r2SCAN gives a zeta-Cu10Sn3(10-11) slab [#176] (half a layer of Cu termination above Cu) an electron work function of 4.45 eV.

r2SCAN predicts that a Ti3IrPtIn3(10-10) slab [#174] (TiIn termination above In and Ir) has an electron work function of 4.08 eV.